DFT results

Within HISS + one-dimensional multiphonon theory with HSE06 coupling, a B-on-N antisite defect in BN (#216) (N↑ − N↓ equivalent to 2 μB at q = 0 and 1 μB at q = -1) (remark: the spin is unsure; from an extrapolated curve; other routes probably dominate; such values missed their lab check badly, and real capture can be far faster) is found to have a hole trapping cross-section at 300 K, direct multiphonon mechanism, trap charge -1 before capture of 2.5e-19 cm². the wet-etch step in which H3PO4 in water breaks the Al-N bond of the AlN cluster model Al(OH)2(H2O)-NH2 (1 M etchant, 3 more waters treated explicitly, bond from the metal to the incoming group forms first) was studied in ωB97M-V/C-PCM//B3LYP-D4 (remark: this method missed its lab check; the change with temperature is unreliable; the metal has fewer neighbors than in many solids, so may react far more easily than its film; the metal may hold too few waters; ωB97M-V's barriers on metals are below measured ones), where its base-10 logarithm of the per-bond Eyring rate in s⁻¹ at 80 °C and an etchant concentration of 1 mol L⁻¹ equals 8.6 and its base-10 logarithm of the per-bond Eyring rate in s⁻¹ at 160 °C and an etchant concentration of 1 mol L⁻¹ equals 7.9. Within rev-vdW-DF2, the band of the C-H stretch of CH3 bonded to N (the lower in wavenumber of 2 such; 2 modes per cell) at the reacting site before the step NMe2* → MeN=CH2* + H* (earlier: NMe2 is adsorbed alone) on bare Ru(0001) surface (computational cell 1.0 nm² in area) is found to have a d_avg of the bonds involved in the stretching mode of 1.121 Å. An O atom (bonded to 1 In, 2 Ga and 1 Zn at 1.87 to 2.32 Å) in amorphous In-Ga-Zn oxide (In:Ga:Zn = 2:3:1) (defect-free, quenched sample 3) was studied in LAK on r2SCAN geometries (remark: such values missed their lab check; a learned potential made the glass), where its ¹⁷O C_Q equals 2.43 MHz.